{"formula": "InGaZnO₄ (amorphous)", "case": "In atom (bonded to 5 O; to 6 O without the defect; 2.28 Å from the defect) at an O vacancy (charge 0; the missing O was bonded to 3 In and 1 Zn; nearest metals In at 1.7 Å, Zn at 1.7 Å, In at 2.3 Å, In at 2.6 Å and Ga at 3.6 Å)", "xc": "LAK on r2SCAN geometries", "remark": "such values missed their lab check, which had only other elements; a learned potential made the glass; the sign means little, as η is near 1", "quadrupole coupling C_Q of ¹¹⁵In [MHz]": -195}